crystal; space group; case; functional; calculated band gap [eV]
BaSrYTaO6; P21, no. 4; -; DD-RSH-CAM with spin-orbit coupling; 6.54
ScRh3O6; P21/c, no. 14; treated as non-magnetic; r2SCAN; 1.02
GeV2S4; P-3m1, no. 164; -; HSE06; 1.63
PbBeF6; P21/m; -; HSE06; 4.30
SrCoPd; P4/nmm, no. 129; -; r2SCAN; 0.00
Au2O3Se3S; P21/m, no. 11; -; HSE06+D3; 1.56
CrSeI; I41md; -; HSE06; 1.10
TaNi3CuZn2Al; P4/nmm, no. 129; -; r2SCAN; 0.00